DFT results

bare (111) face of copper, reaction [C2H2N3]* + HfCl4 → Cl* + [C2H2N3]HfCl3* at a full inhibitor layer of 1,2,4-triazole (bound by triazole → C2H2N3* + ½ H2; 5.4 per nm²), 1.48 nm² supercell | rev-vdW-DF2//r²SCAN+rVV10 (remark: not checked against measurements; the top may be a constrained point on the way into the layer) | transition-state energy (relative to the separated reactants) -0.29 eV
Sc2Ni2Sn [P4/mbm], r²SCAN geometry | r²SCAN | product ρλ of resistivity and mean free path (constant mean free path, along a) 18.4 ×10⁻¹⁶ Ω m² | product ρλ of resistivity and mean free path (constant mean free path, along c) 7.53 ×10⁻¹⁶ Ω m² | product ρλ of resistivity and mean free path (constant mean free path, from the conductivity's mean over directions) 12.4 ×10⁻¹⁶ Ω m²
amorphous HfO2 with 6.7 OH/nm², (cyclopentadienyl)tris(dimethylamido)hafnium adsorbed on a full inhibitor layer of pyrrole (bound by pyrrole + OH* → C4H4N* + H2O; 3.3 per nm²), less one molecule per cell,, 1.19 nm² supercell | transition-state theory on HSE06-D3(BJ)//r²SCAN+rVV10 (remark: not checked against measurements; one patch of a glass that a learned potential made; with estimated vibrations) | Arrhenius activation energy of molecular desorption (250 °C) 1.48 eV | log10 of the rate constant of molecular desorption in s⁻¹ (150 °C) 1.4 | log10 of the rate constant of molecular desorption in s⁻¹ (250 °C) 4.8 | log10 of the rate constant of molecular desorption in s⁻¹ (350 °C) 7.1
a-InGaZnO (In:Ga:Zn = 2:1:2), O atom (neighbours Zn at 1.93 Å (which has 4 O), Zn at 2.02 Å (4 O), Zn at 2.05 Å (4 O), In at 2.26 Å (5 O); 3.93 Å from the defect) at an O vacancy holding one H (charge -1; as H on metal; the missing O was bonded to 3 In and 1 Ga; nearest metals Ga at 1.6 Å, In at 2.2 Å, In at 2.4 Å, In at 2.5 Å and Ga at 3.4 Å) | LAK ΔSCF on r²SCAN geometries (remark: not checked against measurements; a learned potential made the glass; the structure isn't a minimum in HSE06; it may ionize in a larger cell; metals trap two of the electrons, and in HSE06 such forms are almost never as stable as charge +1; without the cell's charged background, about 0.2 eV higher per unit of positive charge) | core-level O 1s binding-energy shift (relative to its element's mean in the defect-free film) -0.83 eV
gas-phase dissociative electron attachment e⁻ + Rh(NMe2)3 → Rh(NMe2)2 + NMe2⁻ | B2GP-PLYP-D3(BJ)//ωB97X-D3(BJ) (remark: not checked against measurements) | thermochemical threshold energy at 0 K 2.28 eV
Ti_i in amorphous WN, relaxed from the largest voids, site-averaged | PBEsol on r²SCAN geometries (remark: the same calculation in r2SCAN missed its lab check; a learned potential made the glass; single hops understate the barrier to diffusion) | barrier of the easiest single hop 1.54 eV | solution energy at the easiest hop's saddle (against bulk Ti) -1.08 eV
aqueous cleavage of the Zn-O bond of Zn(OH)(H2O)2-OGa(OH)2(H2O) (a cluster model of an oxide of In, Ga, Zn or Sn, such as IGZO or ITO) by F⁻, 3 extra explicit H2O, [etchant] = 1 M, incoming ligand coordinates to the metal first | PBE0-D3(BJ)/SMD//B3LYP-D4 (remark: this method missed its lab check; the metal has fewer neighbors than in many solids, so may react far more easily than its film; the metal may hold too few waters; ωB97M-V's barriers on metals are below measured ones; forms with a further bridge, which can be much lower, were left out) | Gibbs energy barrier at 25 °C (largest rise from the reactants or any minimum reached first) 33.0 kJ/mol | log10 of the Eyring rate per bond in s⁻¹ (25 °C, 1 mol/L of etchant) 7.0
bare (110) face of tungsten, tetrakis(dimethylamido)hafnium adsorbed on a full inhibitor layer of 1,2-ethanedithiol (bound by ethanedithiol → C2H4* + 2 S* + H2; 2.0 per nm²), 1.48 nm² supercell | r²SCAN+rVV10 (remark: the inhibitors move aside, over an unknown barrier) | shortest distance from the molecule's Hf to an inhibitor's S 3.00 Å | height of the precursor's Hf above the undisturbed layer's top heavy atom 2.8 Å | net Bader charge of the adsorbed molecule 0.13 e
adsorbate-free Rh (111) facet, S atom (in C2H5S; bonded to C, and to 3 Rh of the surface) of reacted EtSH (split into C2H5S (on Rh) and H (on Rh)), 1.01 nm⁻² coverage | RPBE ΔSCF on r²SCAN+rVV10 geometries (remark: its lab check passed, but had no case like this; other products may be lower) | core-level S 2p3/2 binding energy (from the Fermi level, calibrated to one measured line) 162.92 eV
β-Si3N4(0001) with 6.0 OH and 6.0 NH per nm², reaction OH* + aniline → NHPh* + H2O, 1.50 nm² cell | r²SCAN+rVV10 (remark: the slab has a lower form) | length of the new Si-N bond in the product 1.76 Å
gas-phase dissociative ionization e⁻ + Si(NMe2)(OH) → Si(NMe2)⁺ + OH + 2 e⁻ | ωB97M-V//ωB97X-D3(BJ) (remark: not checked against measurements) | thermochemical threshold energy at 0 K 11.44 eV
a-InGaZnO (In:Ga:Zn = 1:1:2), Zn atom (bonded to 4 O; 3.69 Å from the defect) at an O vacancy (charge 0; the missing O was bonded to 3 In and 1 Zn; nearest metals In at 1.8 Å, Zn at 1.8 Å, In at 2.2 Å, In at 2.9 Å and Zn at 3.7 Å) | HSE06 on r²SCAN geometries (remark: such values missed their lab check; a learned potential made the glass) | quadrupole coupling C_Q of ⁶⁷Zn -38.3 MHz
a-InGaZnO (In:Ga:Zn = 3:2:1), O atom (bonded to 3 In and 1 Ga; 3.59 Å from the defect) at an O vacancy (charge 0; the missing O was bonded to 2 In and 1 Ga; nearest metals In at 1.7 Å, In at 1.8 Å, Ga at 2.4 Å, In at 3.0 Å and Ga at 3.4 Å) | r²SCAN (remark: not checked against measurements; a learned potential made the glass; with the core hole its sign may differ) | initial-state O 1s binding-energy shift (relative to its element's mean in the defect-free film) -0.59 eV | initial-state O 1s binding-energy shift (relative to the same atom without the defect) -0.29 eV
H loss from cyclo[CH2CH2CH2CH2CH2CH2CH2CH2]* to the surface, giving cyclo[CH2CH2CH2CH2CH2CH2CH2CH]* + H*, on Ir(211) | optB88-vdW//rev-vdW-DF2 (remark: the same calculation in rev-vdW-DF2 missed its lab check) | activation barrier from the adsorbed reactant 0.39 eV | energy of the transition state relative to the gas-phase reactant -0.70 eV
InGaZnO4 (amorphous, low density, 5.53 g/cm³), O atom (neighbours Ga at 1.86 Å (which has 5 O), Zn at 2.08 Å (5 O), In at 2.25 Å (5 O); 3.36 Å from the defect) at an O vacancy holding one H (charge -1; as H on metal; the missing O was bonded to 3 In and 1 Ga; nearest metals Zn at 1.4 Å, In at 1.8 Å, In at 2.3 Å, Ga at 3.0 Å and Ga at 3.5 Å) | r²SCAN ΔSCF (remark: not checked against measurements; a learned potential made the glass; metals trap two of the electrons, and in HSE06 such forms are almost never as stable as charge +1; includes a lasting rearrangement of the glass; without the cell's charged background, about 0.2 eV higher per unit of positive charge) | core-level O 1s binding-energy shift (relative to its element's mean in the defect-free film) -1.27 eV
Al-doped m-HfO2 (P21/c), 6.25 cat% Al, with 1.56% compensating O vacancies, in-plane lattice fixed to the polar phase's (111) plane at -1% biaxial strain, most stable orientation of this phase, one Hf30Al2O63 special quasirandom structure | DFT-LDA (remark: not checked against measurements; the monoclinic phase is strongly distorted) | mean static permittivity (at fixed strain) 22.0 | static permittivity normal to the film (at fixed strain, with its long axis at about 55° to the film's normal, its twofold axis at about 55° to the film's normal and the normal within its acute angle) 20.7 | mean optical permittivity 4.89 | lowest principal static permittivity (at fixed strain) 15.6 | middle principal static permittivity (at fixed strain) 21.8 | highest principal static permittivity (at fixed strain) 28.5